Calculated properties

Calculations on heavily manganese-doped ZnO (P63mc, 2.78% of the zinc replaced, 1.2×10²¹ dopant atoms/cm³) (periodic neutral impurities, r2SCAN lattice of the undoped host, spin-orbit coupling neglected) with r²SCAN (remark: not checked against measurements) yield a calculated mean energy of the lowest majority-spin Mn d level in the gap (above the valence band edge) of 0.10 eV, a calculated bottom of the lowest majority-spin Mn d level in the gap (above the valence band edge) of 0.07 eV, a calculated top of the lowest majority-spin Mn d level in the gap (above the valence band edge) of 0.15 eV, a filling of the lowest majority-spin Mn d level in the gap of 100 % and a share on Mn of the lowest majority-spin Mn d level in the gap of 65 %.